Calculated properties

Calculations on Na replacing Ca (NaCa) in Ca2RuZn3 in No. 166 (on 1 of 8 sublattice sites) with HSE06 yield a DOS near EF (about ±0.4 eV) of 0.350 states/eV per atom.